Calculated properties

titanium tin indium oxide (TiSn₅In₂O₂) [#139]
functional: GGA-PBEsol
remark: doubtful: the cell and its end members may not have kept one structure
ΔE_mix vs. Pm3̄m Ti₃InO and Pm3̄m Sn₃InO: 23.43 meV/atom